Simulation summary

Crystal; Symmetry; Theory; net magnetic moment μ [Bohr magnetons per atom]
monoclinic AgScTh2Se6; P2_1/c, no. 14; r2SCAN+D4; 0.00
orthorhombic Li2AuBi; Cmcm, no. 63; GGA-PBE; 0.00
BaGeO3; Cmc21; HSE; 0.00
orthorhombic Co2Al3V5O20; Cmcm, no. 63; r2SCANh; 0.00
cubic LiHgReO4; F-43m, no. 216; r²SCAN; 0.00
tetragonal CuBe2AlS4; I-4, no. 82; GGA-PBE; 0.00
LiMn2Se2S; Cc; r²SCAN; 1.50
triclinic Co4O3(AsO4)2; P-1, no. 2; r2SCAN+U; 0.00